compound  system  functional  remark  298 K reaction enthalpy [eV]
the reaction Ir(CH2CHCHCH2)Cp(g) + CH3OH(g) → Ir(s) + 9/2 C2H2(g) + CO(g) + 3 H2(g)  -  ωB97M(2) with measured sublimation enthalpies  the same calculation in ωB97M-V missed its lab check  9.90
the reaction Ni(dmap)2(g) + Al(CH3CH(CH2)CH3)3(g) → NiAl(s) + 2 CH3N(CH3)CH2C(CH3)O(g) + 3 CH3C(CH2)CH3(g) + 5/2 H2(g)  dmap: 1-dimethylamino-2-propoxide  CCSD(T) with measured sublimation enthalpies and rev-vdW-DF2's formation energy of the solid  -  2.04
reaction CoCp(CO)2(g) + 4 O3(g) → Co(s) + 7 CO2(g) + 5/2 H2(g)  -  ωB97M-V with measured sublimation enthalpies  this method missed its lab check  -34.69
gas-to-solid reaction forming one TiSi2(s) from TiCl4(g) and 6 SiH2I2(g), with 4 SiClI3(g) and 6 H2(g) as by-products  -  ωB97M(2) with measured sublimation enthalpies and rev-vdW-DF2's formation energy of the solid  the same calculation in ωB97M-V missed its lab check  -0.87
reaction TaH3Cp2(g) + Si2Cl6(g) + 19/6 H2(g) → TaSi2(s) + 10/3 CH3CCH(g) + 6 HCl(g)  -  ωB97M(2) with measured sublimation enthalpies and rev-vdW-DF2's formation energy of the solid  the same calculation in ωB97M-V missed its lab check  8.18
reaction NiCp2(g) + SiH3CH3(g) → NiSi(s) + 5/3 CpH(g) + 2/3 CH2CHCCH(g) + 5/3 H2(g)  -  ωB97M-V with measured sublimation enthalpies and rev-vdW-DF2's formation energy of the solid  this method missed its lab check  0.31
reaction Ni(Me-amd)2(g) + BH3(g) → Ni(s) + BH2N(C(CH3)(NCH3))(CH3)(g) + HMe-amd(g)  HMe-amd: N,N'-dimethylacetamidine, Me-amd: N,N'-dimethylacetamidinate  CCSD(T) with measured sublimation enthalpies  -  -2.15
reaction 5 Ti(N(CH3)2)2Cl2(g) + 22 SiHCl3(g) → Ti5Si3(s) + 19 SiCl4(g) + 10 CH3NCH2(g) + 16 H2(g)  -  ωB97M(2) with measured sublimation enthalpies and rev-vdW-DF2's formation energy of the solid  the same calculation in ωB97M-V missed its lab check  13.62
reaction Rh(hfac)(CO)2(g) + 5/2 O2(g) → Rh(s) + 5/2 CF2O(g) + 2 CO2(g) + 5/2 CO(g) + HF(g)  hfac: hexafluoroacetylacetonate  ωB97M-V with measured sublimation enthalpies  this method missed its lab check  -10.25
the reaction Mo(N(CH3)2)4(g) + 32/13 BH3(g) → Mo(s) + 32/13 BH2N(CH3)2(g) + 8/13 HN(CH3)2(g) + 6/13 N2(g) + 24/13 CH4(g)  -  CCSD(T) with measured sublimation enthalpies  -  -7.38
reaction of gaseous Mo(C6H6)2 with 8 SiHCl3(g) to give solid MoSi2, 2 C6H6(g), 6 SiCl4(g) and 4 H2(g)  -  CCSD(T) with measured sublimation enthalpies and rev-vdW-DF2's formation energy of the solid  -  -3.31
reaction 13/2 [AlH(CH3)2]2(g) + [NiCl2]2(g) → Ni2Al3(s) + 6 Al(CH3)3(g) + 4 Al(CH3)2Cl(g) + 13/2 H2(g)  -  ωB97M(2) with measured sublimation enthalpies and rev-vdW-DF2's formation energy of the solid  the same calculation in ωB97M-V missed its lab check  -4.55
reaction Ru(CH2CHCHCH2)(PhEt)(g) + 4 HCHO(g) → Ru(s) + 6 C2H2(g) + 4 CO(g) + 6 H2(g)  PhEt: ethylbenzene  CCSD(T) with measured sublimation enthalpies  -  12.19
reaction Cu(acac)2(g) + O3(g) → Cu(s) + Hacac(g) + CH3C(O)CHO(g) + CH2CO(g) + O2(g)  Hacac: acetylacetone (enol), acac: acetylacetonate  ωB97M(2) with measured sublimation enthalpies  the same calculation in ωB97M-V missed its lab check  -2.08
the reaction 3 Ni(CO)4(g) + Al(CH3)3(g) → Ni3Al(s) + 12 CO(g) + 3 CH3(g)  -  ωB97M(2) with measured sublimation enthalpies and rev-vdW-DF2's formation energy of the solid  the same calculation in ωB97M-V missed its lab check  15.58
reaction 5 Mo(N(CH3)2)4(g) + 3 SiH3CH3(g) -> Mo5Si3(s) + 20 CH3NCH2(g) + 13 H2(g) + 3 CH4(g), per formula unit of Mo5Si3  -  CCSD(T) with measured sublimation enthalpies and rev-vdW-DF2's formation energy of the solid  -  5.33
reaction Cu(hfac)(vtms)(g) + 2 Al(CH3)3(g) → CuAl2(s) + vtms(g) + 11/16 CF2CCHCCF(g) + 63/16 CH3F(g) + 2 CO(g) + 13/8 CH4(g)  hfac: hexafluoroacetylacetonate, vtms: vinyltrimethylsilane, SiC5H12  ωB97M-V with measured sublimation enthalpies and rev-vdW-DF2's formation energy of the solid  this method missed its lab check  4.21
reaction Ni(iPr-amd)2(g) + 2 SiH4(g) → NiSi2(s) + 2 CH3CH(CH3)NCHCH3(g) + 2 CH3CN(g) + C2H4(g) + 5 H2(g)  iPr-amd: N,N'-diisopropylacetamidinate  ωB97M(2) with measured sublimation enthalpies and rev-vdW-DF2's formation energy of the solid  the same calculation in ωB97M-V missed its lab check  1.24
the reaction Pt(acac)2(g) + 6 H2O(g) → Pt(s) + 10 CO(g) + 13 H2(g)  acac: acetylacetonate  CCSD(T) with measured sublimation enthalpies  -  9.65
the reaction CoCp2(g) + 2 SiH4(g) → CoSi2(s) + 5 C2H2(g) + 4 H2(g)  -  ωB97M-V with measured sublimation enthalpies and rev-vdW-DF2's formation energy of the solid  this method missed its lab check  7.02
the reaction Ru(EtCp)2(g) + AlH3(N(CH3)3)(g) → RuAl(s) + 3/2 CH3CCH(g) + 23/4 C2H4(g) + HCN(g)  -  CCSD(T) with measured sublimation enthalpies and rev-vdW-DF2's formation energy of the solid  -  5.44
reaction 3 RhCl(PF3)2(g) + 11/4 Si2H6(g) → Rh3Si4(s) + 6 PF3(g) + 3/2 SiCl2(g) + 33/4 H2(g)  -  ωB97M-V with measured sublimation enthalpies and rev-vdW-DF2's formation energy of the solid  this method missed its lab check  -8.14
reaction 3 Mo(C6H6)2(g) + SiHCl3(g) + H2(g) → Mo3Si(s) + 6 C6H6(g) + 3 HCl(g)  -  ωB97M-V with measured sublimation enthalpies and rev-vdW-DF2's formation energy of the solid  this method missed its lab check  -5.45
reaction Sc(Me-amd)3(g) + 13/2 Si2Cl6(g) → ScSi(s) + 12 SiCl2(g) + 3 C2H2(g) + 6 HCN(g) + 15 HCl(g)  Me-amd: N,N'-dimethylacetamidinate  ωB97M-V with measured sublimation enthalpies and rev-vdW-DF2's formation energy of the solid  this method missed its lab check  46.75